{"compound": "orthorhombic lithium carbide (LiC)", "space_group": "Immm", "method": "PBE0", "calculated min. direct gap [eV]": 5.313}